## Ag2SnCl4 in I41/amd
r2SCAN+rVV10 results
volume: 23.8 Å³ per atom

## Rb2PuSi3O9 in P63/m, no. 176
r²SCAN results
volume: 15.8 Å³ per atom

## Ti3VIr6 in P21/m, no. 11
r²SCAN results
volume: 14.5 Å³ per atom

## Tb5S7 in C2/m, no. 12
r²SCAN results
volume: 23.1 Å³ per atom